Computed values

[PBE0-D3(BJ)//ωB97X-D3(BJ)] the gas-phase dissociative electron attachment e⁻ + Ru(acac)2(CO)2 → Ru(acac)(CO)2 + acac⁻, acac: acetylacetonato (remark: not checked against measurements): thermochemical threshold Eth(0 K) = 0.36 eV
[B2GP-PLYP-D3(BJ)//ωB97X-D3(BJ)] gas-phase dissociative electron attachment e⁻ + SbMe2(iPr) → SbMe(iPr)⁻ + CH3 (remark: not checked against measurements): thermochemical threshold Eth(0 K) = 1.55 eV
[B2GP-PLYP-D3(BJ)//ωB97X-D3(BJ)] the gas-phase dissociative ionization e⁻ + GeH2(GeH3) → GeH2 + GeH3⁺ + 2 e⁻ (remark: not checked against measurements): thermochemical threshold Eth(0 K) = 9.90 eV
[r²SCAN-D4//ωB97X-D3(BJ)] dissociative electron capture by gaseous SiHFClI to give SiHFCl⁻ and atomic iodine (remark: not checked against measurements): thermochemical threshold Eth(0 K) = 1.30 eV
[ωB97M-V//ωB97X-D3(BJ)] LaCl2⁺ + SiH3 + 2e⁻ channel in electron ionization of gas-phase La(SiH3)Cl2 (remark: not checked against measurements): thermochemical threshold Eth(0 K) = 8.31 eV
[ωB97M-V//ωB97X-D3(BJ)] gas-phase ion-pair formation e⁻ + NHEt → C2H5⁺ + NH⁻ + e⁻, parent molecule: ethylaminyl radical (remark: not checked against measurements): thermochemical threshold Eth(0 K) = 11.05 eV
[PBE0-D3(BJ)//ωB97X-D3(BJ)] the gas-phase ion-pair formation e⁻ + GaHEt → GaEt⁺ + H⁻ + e⁻ (remark: not checked against measurements): thermochemical threshold Eth(0 K) = 8.34 eV
[CCSD(T)//ωB97X-D3(BJ)] gas-phase dissociative electron attachment e⁻ + n-Si4H10 → Si2H5⁻ + Si2H5, parent molecule: tetrasilane (remark: not checked against measurements): thermochemical threshold Eth(0 K) = 1.34 eV
[r²SCAN-D4//ωB97X-D3(BJ)] dissociative electron capture by gaseous PH2Br to give PH2⁻ and atomic bromine (remark: not checked against measurements): thermochemical threshold Eth(0 K) = 1.57 eV
[PBE0-D3(BJ)//ωB97X-D3(BJ)] the gas-phase ion-pair formation e⁻ + Ru(CO)3(NCMe) → Ru(CO)3⁻ + MeCN⁺ + e⁻, NCMe: acetonitrile (remark: not checked against measurements): thermochemical threshold Eth(0 K) = 11.44 eV
[CCSD(T)//ωB97X-D3(BJ)] the gas-phase ion-pair formation e⁻ + mmp → CH3OCH2C(CH3)2⁺ + O⁻ + e⁻, parent molecule: 1-methoxy-2-methyl-2-propoxyl radical (remark: not checked against measurements): thermochemical threshold Eth(0 K) = 9.27 eV
[B2GP-PLYP-D3(BJ)//ωB97X-D3(BJ)] the gas-phase dissociative ionization e⁻ + Ru(CO)(CNMe) → Ru(CO)⁺ + CNMe + 2 e⁻, CNMe: methyl isocyanide (remark: not checked against measurements; a ground state's spin is unsure): thermochemical threshold Eth(0 K) = 9.85 eV
[PBE0-D3(BJ)//ωB97X-D3(BJ)] gas-phase dissociative ionization e⁻ + SiCl2(NMe3) → SiCl(NMe3) + Cl⁺ + 2 e⁻ (remark: not checked against measurements): thermochemical threshold Eth(0 K) = 17.35 eV
[B2GP-PLYP-D3(BJ)//ωB97X-D3(BJ)] the gas-phase dissociative ionization e⁻ + AlH3(NHMe2) → AlH3 + HNMe2⁺ + 2 e⁻ (remark: not checked against measurements): thermochemical threshold Eth(0 K) = 9.53 eV
[r²SCAN-D4//ωB97X-D3(BJ)] AsH2⁺ formation from an isolated As2H4 molecule (e⁻ + As2H4 → AsH2 + AsH2⁺ + 2e⁻), parent molecule: diarsane: thermochemical threshold Eth(0 K) = 11.66 eV
[ωB97M-V//ωB97X-D3(BJ)] gas-phase dissociative electron attachment e⁻ + CuH(hfac) → Cu(hfac)⁻ + H, hfac: hexafluoroacetylacetonato (remark: not checked against measurements; the double hybrid and the other functionals disagree): thermochemical threshold Eth(0 K) = 0.22 eV
[CCSD(T)//ωB97X-D3(BJ)] gas-phase dissociative electron attachment e⁻ + SiCl2(NMe2) → SiCl2 + NMe2⁻ (remark: not checked against measurements): thermochemical threshold Eth(0 K) = 1.77 eV
[r²SCAN-D4//ωB97X-D3(BJ)] gas-phase ion-pair formation e⁻ + SiMeBr → SiMe⁺ + Br⁻ + e⁻ (remark: not checked against measurements): thermochemical threshold Eth(0 K) = 7.71 eV
[ωB97M-V//ωB97X-D3(BJ)] dissociative electron capture by gaseous FeH2 to give FeH⁻ and atomic hydrogen (remark: not checked against measurements): thermochemical threshold Eth(0 K) = 2.03 eV
[r²SCAN-D4//ωB97X-D3(BJ)] the gas-phase dissociative ionization e⁻ + SiEt → Si + C2H5⁺ + 2 e⁻ (remark: not checked against measurements): thermochemical threshold Eth(0 K) = 10.90 eV
[PBE0-D3(BJ)//ωB97X-D3(BJ)] dissociative electron attachment to gas-phase Nb(SH)4 forming SH⁻ and Nb(SH)3 (remark: not checked against measurements): thermochemical threshold Eth(0 K) = 1.29 eV
[B2GP-PLYP-D3(BJ)//ωB97X-D3(BJ)] gas-phase dissociative ionization e⁻ + InH2(NHtBu) → InH(NHtBu) + H⁺ + 2 e⁻ (remark: not checked against measurements): thermochemical threshold Eth(0 K) = 16.53 eV
[PBE0-D3(BJ)//ωB97X-D3(BJ)] gas-phase dissociative electron attachment e⁻ + ZrEtCl2 → ZrEtCl + Cl⁻ (remark: not checked against measurements; a ground state's spin is unsure): thermochemical threshold Eth(0 K) = 1.79 eV
[r²SCAN-D4//ωB97X-D3(BJ)] the gas-phase dissociative ionization e⁻ + SeO → Se⁺ + O + 2 e⁻ (remark: not checked against measurements): thermochemical threshold Eth(0 K) = 14.44 eV